Formula	Case	Method	Isotropic hyperfine coupling constant for ⁹Be [MHz]	⁹Be anisotropic hyperfine parameter b (A∥ = a + 2b) [MHz]	CQ(⁹Be) [MHz]	Atomic spin population (Voronoi partitioning) [electrons]
beta-Ga₂O₃	(Si_Ga + Be_Ga) complex, charge +1, spin 1/2, on the Ga site with 4 O at a mean 1.84 Å and the Ga site with 4 O at a mean 1.84 Å, about Cs symmetry, nucleus: Be with 3 O at 1.60 to 1.64 Å, part of the defect, 2.04 Å from the atom with the most spin	DD-PBE0 on HSE06 geometries	1.70	-0.94	1.49	-0.006
GaN	(Zn_Ga + Be_Ga) complex, charge -1, spin 1/2, about C1 symmetry, nucleus: Be with 4 N at 1.80 to 1.83 Å, part of the defect, 1.81 Å from the atom with the most spin	DD-PBE0 on HSE06 geometries	3.76	-0.91	0.27	-0.003